DFT results

| Crystal | Symmetry | Method | B0 [GPa] |
|---|---|---|---|
| AgPt2Pd2La | Imm2 | r²SCAN | 148 |